Simulation summary

BaPd₂Sb (R3̄m, no. 166) / HSE06 / calculated energy band gap: 0.0 eV